Computed values

tetragonal silver thioarsenate (I-42m, no. 121); GW (G0W0@PBEsol); calculated band gap: 1.16 eV
Bi3S4 (R-3m); vdW-DF-cx; calculated band gap: 0.00 eV
ZnInSiN3 (Cc); r2SCAN+rVV10; calculated band gap: 1.99 eV
monoclinic AlIn3Se4 (Cm, no. 8), P1 chemical order, 0% hetero-pairs; r2SCAN0 (remark: doubtful: a label or description may not fit the structure that was computed); calculated band gap: 2.43 eV